Computed values

Formula & Symmetry & System & Functional & Result \\
\hline
MgFe2O4 & Imma & (011) face, a half-occupied layer of Mg termination above Fe & r2SCAN+U & outer atoms move out from slab middle (Mg) -0.14 Å \\
hexagonal FeInO3 & - & (10-10) face, FeO2 termination above In2O2 & r2SCAN+U & outer atoms move out from slab middle (Fe) -0.20 Å; outer atoms move out from slab middle (O) 0.03 Å \\